{"formula": "tetragonal TiPd3Zn2", "sg": "P4/mmm, no. 123", "case": "(101) facet, 11.0 Å thick", "xc": "AM05", "total magnetic moment per atom [μ_B/atom]": 0.09}
{"formula": "RuNiCu", "sg": "Imm2", "case": "(010) surface, 9.0 Å film", "xc": "optB86b-vdW", "workfunction [eV]": 5.22}
{"formula": "W3VS4Te4", "sg": "P3m1", "case": "As substituting for Te (site 2 of 4), 1 in 16", "xc": "r2SCAN+rVV10", "substitution energy [eV]": 0.35}
{"formula": "ZrPd2Cu", "case": "(100)-oriented slab, approximately 8 Å in thickness, {110}-oriented in the parent tetragonal frame, nickel in place of the outermost copper", "xc": "r²SCAN", "workfunction [eV]": 4.15}